Computed values

hybrid DFT (HSE06) run on m-hafnium dioxide, Co substitutional on Hf (CoHf), μ_tot(q = +2) = 3 μB, μ_tot(q = +1) = 2 μB, q = +1 in a metastable atomic configuration (remark: the same atoms are lower as another defect; the spin is unsure; from an extrapolated curve; such values missed their lab check) finished: reorganisation energy λ for q = +2, starting at the q = +1 equilibrium geometry = 0.93 eV, HR factor, q = +2, starting at the q = +1 geometry = 31
HISS run on wurtzite AlN (space group P63mc), C on N's site, net spin 0 μB at charge +5 and 1 μB at charge +4, in a metastable form at charge +4 (remark: it has rearranged away from the named sites; an unsure charge correction; such values missed their lab check) finished: reorganisation energy λ for q = +5, starting at the q = +4 equilibrium geometry = 1.18 eV, HR factor, q = +5, starting at the q = +4 geometry = 29, accepting-mode phonon energy ħΩ for charge state +5, along the +5/+4 configuration coordinate = 36 meV, reorganisation energy λ for q = +4, starting at the q = +5 equilibrium geometry = 1.23 eV, HR factor, q = +4, starting at the q = +5 geometry = 25, accepting-mode phonon energy ħΩ for charge state +4, along the +5/+4 configuration coordinate = 45 meV
DD-r²SCAN run on β-silicon nitride, Pd substitutional on Si (PdSi), net spin moment: 1 μB for charge +1, 2 μB for charge 0 (remark: the spin is unsure; such values missed their lab check) finished: reorganisation energy λ for q = +1, starting at the q = 0 equilibrium geometry = 0.55 eV, HR factor, q = +1, starting at the q = 0 geometry = 11, accepting-mode phonon energy ħΩ for charge state +1, along the +1/0 configuration coordinate = 36 meV, reorganisation energy λ for q = 0, starting at the q = +1 equilibrium geometry = 0.60 eV, HR factor, q = 0, starting at the q = +1 geometry = 12, accepting-mode phonon energy ħΩ for charge state 0, along the +1/0 configuration coordinate = 38 meV
DFT (r2SCAN) run on α-aluminium oxide (space group R-3c, #167), Os substitutional on Al (OsAl), μ_tot(q = -4) = 1 μB, μ_tot(q = -5) = 2 μB, q = -4 in a metastable atomic configuration (remark: one charge is never the lowest (negative U); the same atoms are lower as another defect; an unsure charge correction; such values missed their lab check) finished: reorganisation energy λ for q = -4, starting at the q = -5 equilibrium geometry = 1.65 eV, HR factor, q = -4, starting at the q = -5 geometry = 48, accepting-mode phonon energy ħΩ for charge state -4, along the -4/-5 configuration coordinate = 28 meV, reorganisation energy λ for q = -5, starting at the q = -4 equilibrium geometry = 1.97 eV, HR factor, q = -5, starting at the q = -4 geometry = 59, accepting-mode phonon energy ħΩ for charge state -5, along the -4/-5 configuration coordinate = 29 meV
hybrid DFT (HSE06) run on silicon (Si), single vacancy (VSi), net spin moment: 0 μB for charge +2, 1 μB for charge +1 (remark: may be wrong, to judge by measurements; such values missed their lab check) finished: reorganisation energy λ for q = +2, starting at the q = +1 equilibrium geometry = 0.13 eV, HR factor, q = +2, starting at the q = +1 geometry = 7.3, accepting-mode phonon energy ħΩ for charge state +2, along the +2/+1 configuration coordinate = 17 meV, reorganisation energy λ for q = +1, starting at the q = +2 equilibrium geometry = 0.12 eV, HR factor, q = +1, starting at the q = +2 geometry = 7.2, accepting-mode phonon energy ħΩ for charge state +1, along the +2/+1 configuration coordinate = 16 meV
DFT (r2SCAN) run on alpha-quartz silicon dioxide (space group P3221, #154), Cu substitutional on Si (CuSi), net spin moment: 3 μB for charge 0, 2 μB for charge -1 (remark: such values missed their lab check) finished: reorganisation energy λ for q = 0, starting at the q = -1 equilibrium geometry = 0.80 eV, HR factor, q = 0, starting at the q = -1 geometry = 24, accepting-mode phonon energy ħΩ for charge state 0, along the 0/-1 configuration coordinate = 22 meV, reorganisation energy λ for q = -1, starting at the q = 0 equilibrium geometry = 0.90 eV, HR factor, q = -1, starting at the q = 0 geometry = 26, accepting-mode phonon energy ħΩ for charge state -1, along the 0/-1 configuration coordinate = 25 meV
hybrid DFT (HSE06) run on 4H-silicon carbide (space group P63mc, #186), silicon divacancy (VSi–VSi), h-site Si next to h-site Si, N↑ − N↓ equivalent to 6 μB with defect charge -2 and 5 μB with defect charge -3, not the ground-state form but a metastable one at charge -2 (remark: the same atoms are lower as another defect; the spin is unsure; the pair isn't bound at some charges; such values missed their lab check) finished: reorganisation energy λ for q = -2, starting at the q = -3 equilibrium geometry = 0.25 eV, HR factor, q = -2, starting at the q = -3 geometry = 3.9, accepting-mode phonon energy ħΩ for charge state -2, along the -2/-3 configuration coordinate = 50 meV, reorganisation energy λ for q = -3, starting at the q = -2 equilibrium geometry = 0.25 eV, HR factor, q = -3, starting at the q = -2 geometry = 3.9, accepting-mode phonon energy ħΩ for charge state -3, along the -2/-3 configuration coordinate = 50 meV
HISS run on zincblende Si0.5Ge0.5, Ni substitutional on Si (NiSi), ordered compound, not a random alloy, M_tot(q = 0) = 2 μB, M_tot(q = -1) = 1 μB (remark: the same atoms are lower as another defect; the spin is unsure; such values missed their lab check) finished: reorganisation energy λ for q = 0, starting at the q = -1 equilibrium geometry = 0.15 eV, HR factor, q = 0, starting at the q = -1 geometry = 12, accepting-mode phonon energy ħΩ for charge state 0, along the 0/-1 configuration coordinate = 12 meV, reorganisation energy λ for q = -1, starting at the q = 0 equilibrium geometry = 0.15 eV, HR factor, q = -1, starting at the q = 0 geometry = 11, accepting-mode phonon energy ħΩ for charge state -1, along the 0/-1 configuration coordinate = 13 meV
hybrid DFT (HSE06) run on gallium(III) nitride (GaN), B–vacancy defect pair (BGa–VGa), μ_tot(q = 0) = 3 μB, μ_tot(q = -1) = 2 μB, q = -1 in a metastable atomic configuration (remark: the spin is unsure; such values missed their lab check) finished: reorganisation energy λ for q = 0, starting at the q = -1 equilibrium geometry = 0.48 eV, HR factor, q = 0, starting at the q = -1 geometry = 11, accepting-mode phonon energy ħΩ for charge state 0, along the 0/-1 configuration coordinate = 34 meV, reorganisation energy λ for q = -1, starting at the q = 0 equilibrium geometry = 0.49 eV, HR factor, q = -1, starting at the q = 0 geometry = 11, accepting-mode phonon energy ħΩ for charge state -1, along the 0/-1 configuration coordinate = 37 meV